First-principles data

C6H6N2O2 in Pna21, at 2 GPa / PBEsol+D3 (remark: doubtful) / harmonic mean of the directional hole effective masses 4.427 m0
Ba3As2S8 in P-3m1, +1.5% biaxial strain in the (0001) plane, other dimensions held / mBJ / harmonic mean of the directional hole effective masses 1.084 m0 / median optical transition energy 6.924 eV